Calculated properties

TASK gives V_Ga near the interface of SiO2 on polar GaN surfaces (6.0 Å into the GaN from interface 1, the Ga face, (0001), of GaN against SiO2, at a site bonded to 4 N) (remark: one site in one model; the defect moves or rebonds away from this site; not converged with the cell's size; an unsure charge correction; the same calculation in HSE06 missed its lab check) a transition level above valence band of GaN (+3/0) of 0.23 eV.
TASK predicts that nitrogen vacancy near the interface of (0001)-oriented GaN with Al2SiO5 (0.8 Å into the GaN from interface 2, the N face, (000-1), of GaN against Al2SiO5, at a site bonded to 3 Ga + 1 Si) (remark: one site in one model; a metastable level in HSE06; includes a wider rearrangement of the stack; the same calculation in HSE06 missed its lab check) has a transition level above valence band of GaN (+3/+2) of 0.28 eV, a transition level above valence band of GaN (+2/+1) of 0.16 eV, a transition level above valence band of GaN (+1/0) of 3.05 eV and a transition level above valence band of GaN (0/-1) of 3.05 eV.
TASK gives an O vacancy with added 2 H near the interface of Al2O3 on GaN(0001) (1.1 Å into the amorphous Al2O3 from interface 1, the Ga face, (0001), of GaN against Al2O3) (remark: one site in one model; the same calculation in HSE06 missed its lab check) a transition level above valence band of GaN (+2/0) of 1.81 eV.
HSE06 hybrid DFT gives a Si dangling bond back-bonded to three N atoms near the Si3N4/GaN(1-100) interface (4.5 Å into the amorphous Si3N4 from interface 1) (remark: one site in one model; one charge is only metastable; this method missed its lab check) a transition level above valence band of GaN (+1/0) of 3.24 eV, a transition level below conduction band of GaN (+1/0) of -0.03 eV, a transition level above valence band of amorphous Si3N4 (+1/0) of 2.48 eV, a transition level below conduction band of amorphous Si3N4 (+1/0) of 1.97 eV, a transition level above valence band of GaN (+1/-1) of 3.22 eV and a transition level below conduction band of GaN (+1/-1) of -0.01 eV.
TASK predicts that V_Al near the Al0.25Ga0.75N/GaN(0001) interface, with the Al0.25Ga0.75N pseudomorphic (1.6 Å into the Al0.25Ga0.75N from interface 1, the Ga face, (0001), of GaN against Al0.25Ga0.75N, at a site bonded to 4 N) (remark: one site in one model; the same calculation in HSE06 missed its lab check) has a transition level above valence band of GaN (0/-1) of 0.94 eV, a transition level above valence band of GaN (-1/-2) of 1.31 eV and a transition level above valence band of GaN (-2/-3) of 1.67 eV.
TASK predicts that V_Al near the Al0.5Ga0.5N/GaN(0001) interface, with the Al0.5Ga0.5N pseudomorphic (4.1 Å into the Al0.5Ga0.5N from interface 1, the Ga face, (0001), of GaN against Al0.5Ga0.5N, at a site bonded to 4 N) (remark: one site in one model; the same calculation in HSE06 missed its lab check) has a transition level above valence band of GaN (0/-1) of 0.89 eV, a transition level above valence band of GaN (-1/-2) of 1.34 eV and a transition level above valence band of GaN (-2/-3) of 1.62 eV.